Computed values

Q: What does rev-vdW-DF2 give for I adatom on the Ir(111) surface with an initial I areal density of 4.8 nm⁻² (1.03 nm² of surface per periodic cell)?
A: The shortest I-Ir distance (adsorbate I, surface Ir) is 2.71 Å.